r2SCAN ΔSCF on r2SCAN+rVV10 geometries predicts that a surface Hf atom (bonded to 6 O, and to Cl of the adsorbate; 1.9 Å below the adsorbate-free surface's top heavy atom; one of 2 alike) beside the adsorbed product of the step O-H* + Si2Cl6 → O-Si(SiCl3)Cl2* + HCl (SiCl3 = trichlorosilyl) on hydroxylated (-111) surface of monoclinic HfO2 with 2.3 terminal and 2.3 bridging OH groups per nm² (coverage 0.76 per nm²) (remark: its lab check passed, but had no case like this; the product may have lower forms; less sure for a transition metal in a compound) has a Hf 4f7/2 CLS in the initial-state approximation, relative to the substrate peak of 0.17 eV.